Within DD-PBE0 on HSE06 geometries, the Cu–vacancy complex (Cu_Zn–V_Zn) in B4 zinc oxide (charge -2, spin 1/2, about Cs symmetry, nucleus: Zn with 4 O at 1.88 to 2.01 Å, 3.16 Å from the atom with the most spin, mean of 2 alike) (remark: the isotropic part lacks core polarization) is found to have an a_iso(⁶⁷Zn) of -3.23 MHz and a ⁶⁷Zn dipolar hyperfine coupling T (A∥ = a_iso + 2T) of -0.40 MHz.